Simulation summary

The etch reaction HfF4(s) + H2O(g) → HfF3(OH)(g) + HF(g) of bulk HfF4 (space group C2/c) was studied in r²SCAN+rVV10, where its overall ΔE per removed atom equals 3.22 eV.
Within r²SCAN ΔSCF, a hydroxyl's O at interstitial H (charge +1) in amorphous In-Zn oxide (In:Zn = 1:1) (remark: a learned potential made the glass; without the cell's charged background, about 0.2 eV higher per unit of positive charge; some sites aren't minima in HSE06; some sites include a lasting rearrangement of the glass) is found to have an avg. ΔBE(O 1s) (28 sites, vs. mean O BE of the defect-free film) of 1.51 eV, an O 1s BE shift vs. the defect-free film's O mean (lowest of 28 sites) of 0.65 eV, a ΔBE(O 1s) relative to the O mean in the defect-free film (max of 28 sites) of 2.15 eV, a site-averaged oxygen 1s core-electron binding energy shift (ΔCEBE) for the 9 sites bonded to 2 indium and 1 zinc atoms, relative to the oxygen mean in the defect-free film of 1.34 eV, an O 1s BE shift vs. the defect-free film's O mean (average of the 8 sites with 3 In as bonded neighbors) of 1.54 eV and a site-averaged oxygen 1s core-electron binding energy shift (ΔCEBE) for the 6 sites bonded to 1 indium and 2 zinc atoms, relative to the oxygen mean in the defect-free film of 1.80 eV.